Simulation summary

[DFT-r2SCAN] YCo2B2C [I4/mmm]: maximum sphere-projected spin moment = 1.02 μB
[DFT-r2SCAN] Cs3Ag(SeO4)2 [P-3m1]: bandgap (r2SCAN, SOC not included) = 3.11 eV